Simulation summary

Zn-In-W-O glass (cation ratio Zn:In:W = 60:24:16) | r²SCAN+rVV10 (remark: a learned potential made the glass) | ρ: 6.40 g/cc